Compound  Symmetry  experiment  Theory  Remark  Enthalpy of formation [eV/atom]
Pb₂GeSn  R3̄m  -  DFT (LDA)  -  0.17
CdSnAs2  P-4m2  CdSnAs2 (I-42d): formation enthalpy = -60.7 kJ/mol  RPA@r2SCAN  -  -0.13
CsF₃ (cesium trifluoride)  R3̄m  -  RPA@r2SCAN  -  -1.50
PdNi2InSb  P3m1  -  AM05  -  -0.29
Zn₃CdC₄N₈  R3̄m  -  PET-OMAD-S (machine-learned potential)  -  -0.04
LaCu₂AsP  I4mm  -  DFT (LDA)  -  -0.75
hafnium zirconium tungsten nitride (Hf₂ZrWN₄)  P3m1  -  RPA@r2SCAN  -  -1.26
Mg-Y-Zn-In compound MgYZn₂In  I4̄m2  -  r2SCAN+SOC  -  -0.38
ZrHf2S2Se4  C2/m  -  hybrid DFT (HSE06)  doubtful: it includes the strain energy of another functional's geometry  -1.61
In₄P₂AsSb  I4̄  -  DFT (LDA)  -  -0.16
KCuInGaTe₄  I4̄  -  DFT-PBEsol  -  -0.31
indium tin sulfide (In₂SnS)  I4̄2d  -  DFT-PBEsol  -  -0.18